First-principles data

compound, space group, case, method, remark, result, experimental value
Sc4CoCu2Ga, "R-3m, rhombohedral", -, PBEsol+DMFT, -, highest long-lived on-site d-electron moment in the paramagnetic (PM) phase 0.119 Bohr magnetons; largest instantaneous d-shell magnetic moment 1.430 Bohr magnetons; quasiparticle mass renormalization 1.048, -
Pd2TeSeO6, "Cm, monoclinic", "ε_[010] = +2%, uniaxial", PBE0, -, calculated minimum direct band gap 3.481 eV, -
Sr2GeO2S2, "C2/m, monoclinic", with the lattice vectors of Sr2SnO2S2, r²SCAN, -, Hill shear modulus 24.02 GPa; Young's modulus E in the Hill approximation 61.72 GPa; νH 0.284; polycrystalline longitudinal sound velocity 4.424 km/s; shear sound speed (polycrystalline) 2.428 km/s, -
Be8CoIrAl2, "P-4m2, tetragonal", at 1.5 GPa, PBEsol, -, directionally averaged hole effective mass (harmonic mean) 0.320 m_0; median of the optical transition energies 2.845 eV, -
AsFI2, Cm, -, HSE06+D3(BJ), -, ΔEf -1.00 eV per atom, -
Mn6BGe2, P-62m, -, TM, -, calculated band-gap energy 0.00 eV, -
Ti3Co3GeSi2, "P-6, hexagonal", -, r²SCAN, -, unit-cell parameter a 6.037 Å; length of lattice vector c 3.695 Å; mass density 6.396 g cm⁻³; mean NN distance 2.404 Å, -
Mg2Zn3S3Te2, "R3m, rhombohedral", -, r²SCAN, -, mean atomic volume 24.4 Å3/atom, -
fcc Ar, Fm-3m, at 6 GPa, DD-r2SCANH, -, calculated band-gap energy 14.25 eV, "Ar (fcc, Fm-3m) at ambient pressure: band gap 14.2 eV"
MgSc2HfO6, "R3, rhombohedral", -, MS0, doubtful, average electron effective mass 2.15 m_0, -
Hf2Pt2GaBi, "Fdd2, orthorhombic", -, PBEsol, -, mean atomic volume 20.6 Å3/atom, -
SnBiSbTe4, "P21/m, monoclinic", -, mTASK, -, directionally averaged hole effective mass (harmonic mean) 0.144 m_0, -
SiSn, "P63mc, hexagonal", "biaxial ε∥ = +2%, (0001) plane", r²SCAN, -, min. optical phonon freq. at Γ (imag. as negative) 51.63 cm^-1, -
AsS2, C2/m, "+2% uniaxial strain along [010], other dimensions held", r2SCAN+D3(BJ), -, directionally averaged hole effective mass (harmonic mean) 0.415 m_0; total energy per atom referenced to zero strain 2.445 meV atom⁻¹; uniaxial stress σ (positive in tension) 1.780 GPa, -
HfNb3Si2Ge2, Pm, -, PBEsol, -, mean atomic volume 16.1 Å3/atom, -
SrTiP2O8, P-3m1, -, MACE-MPA-0+D3(BJ) (machine-learned potential), without LO-TO splitting, ω_max(Γ) 1136 cm^-1, -
Lu2ZnSi2, "Immm, orthorhombic", -, AM05, doubtful: it includes the strain energy of another functional's geometry, ΔEf -0.68 eV per atom, -
V2Cu3Ni3, "Pmmm, orthorhombic", "ε_[010] = +3.6%, uniaxial", r²SCAN, -, density of states N(E) averaged over approximately EF ± 0.2 eV 0.778 states/eV per atom; spin polarisation near the Fermi level 82.10 %; largest single-site spin moment (m_max) 1.695 Bohr magnetons, -
HfSnPtTe6, "P3m1, trigonal", at 4.5 GPa, TM, -, calculated band-gap energy 0.00 eV, -
TaZn7, "Fm-3m, cubic", "+3% [111] uniaxial strain, lateral dimensions fixed", HSE06, -, density of states N(E) averaged over approximately EF ± 0.2 eV 0.183 states/eV per atom, -
Ca3Cu2O5, Immm, -1% biaxial strain in the (010) plane, r²SCAN, -, density of states N(E) averaged over approximately EF ± 0.2 eV 0.215 states/eV per atom; total energy per atom referenced to zero strain 2.115 meV atom⁻¹; mean in-plane normal stress in the tension-positive convention -2.474 GPa, -
MgLaYAl, "P4/nmm, tetragonal", -, vdW-DF2, -, density of states N(E) averaged over approximately EF ± 0.4 eV 0.869 states/eV per atom; total energy with respect to the F-43m-ordered phase 15.05 meV atom⁻¹, -
PtSe2, R-3m, -, rev-vdW-DF2, -, Hill shear modulus 18.68 GPa; Young's modulus E in the Hill approximation 48.42 GPa; elastic tensor component C11 129.5 GPa; elastic tensor component C12 45.44 GPa; elastic tensor component C13 15.44 GPa, -
Y3RuTl3Ge2, "P-62m, hexagonal", -, PBEsol, -, ΔEf -0.47 eV per atom, -